{"compound": "monoclinic ZrHf3Ge2Si6", "space_group": "C2", "method": "PBE", "remark": "doubtful: it includes the strain energy of another functional's geometry", "energy of mixing from Hf2GeSi3 and Zr2GeSi3 in the C2 structure [meV/atom]": -0.209}